Crystal	Symmetry	Theory	Result	lab value
Rb3Ag2GaSeS3	P21/c	r2SCAN+rVV10	density 3.96 g/cm³; energy above competing phases 47 meV/atom; cohesive energy 3.32 eV/atom	-
Mg5Zn3Se16	R-3	r2SCAN	density 4.99 g/cm³; energy above competing phases 53 meV/atom; cohesive energy 3.01 eV/atom	-
Sn3TaO8	Immm	r2SCAN	density 7.57 g/cm³; energy above competing phases 98 meV/atom; cohesive energy 5.47 eV/atom; states at Fermi level 0.16 per eV per atom	-
GaAl3O6	P-1	r2SCAN	density 4.27 g/cm³; energy above competing phases 12 meV/atom; cohesive energy 6.06 eV/atom	-
Rb2KAg3P2	R-3m	r2SCAN+rVV10	density 4.50 g/cm³; energy above competing phases 29 meV/atom; cohesive energy 2.76 eV/atom	-
Mn2NiAl2B2	Cmmm	r2SCAN	density 5.68 g/cm³; energy above competing phases 25 meV/atom; cohesive energy 4.86 eV/atom; states at Fermi level 0.36 per eV per atom	-
K2NaAu2	P42/mnm	r2SCAN	density 5.35 g/cm³; cohesive energy 2.16 eV/atom; states at Fermi level 0.295 per eV per atom	-
Bi2FeGaO6	P1	r2SCAN+U	density 7.95 g/cm³; energy above competing phases 20 meV/atom	-
Na2YS2	P-3m1	r2SCAN	density 2.48 g/cm³; energy above competing phases 29 meV/atom; cohesive energy 4.12 eV/atom; states at Fermi level 0.21 per eV per atom	-
Ta2MoFe	Fm-3m	r2SCAN	density 13.81 g/cm³; energy above competing phases 56 meV/atom; cohesive energy 6.64 eV/atom; states at Fermi level 0.38 per eV per atom	-
HoTe	P63/mmc	r2SCAN	density 8.41 g/cm³; states at Fermi level 0.607 per eV per atom	-
CaHgTi2O6	Pmn21	r2SCAN	density 6.30 g/cm³; energy above competing phases 43 meV/atom; cohesive energy 5.66 eV/atom	-
Co7Ni8Ga	Cmmm	r2SCAN	density 9.17 g/cm³; energy above competing phases 64 meV/atom; cohesive energy 4.59 eV/atom; states at Fermi level 1.01 per eV per atom	-
Mn2FeAg3	P4/nmm	r2SCAN	density 8.76 g/cm³; energy above competing phases 74 meV/atom; cohesive energy 3.23 eV/atom; states at Fermi level 0.49 per eV per atom	-
MoSeS	P-3m1	r2SCAN+rVV10	density 5.93 g/cm³; energy above competing phases 13 meV/atom; cohesive energy 4.79 eV/atom	-
SrCrO4	I41/a	r2SCAN	density 4.08 g/cm³; energy above competing phases 14 meV/atom; cohesive energy 5.31 eV/atom	SrCrO4 (monoclinic, P21/c): density 3.895 g/cm³ (288 K)